DFT results

At the optB88-vdW//rev-vdW-DF2 level, the dissociation of adsorbed CH3C(C)CHC(CH3)CH2O into adsorbed CH3C(C)CHC(CH3)CHO and H on Ru(0001) (remark: the same calculation in rev-vdW-DF2 missed its lab check) shows a transition-state energy relative to the adsorbed reactant of 0.72 eV.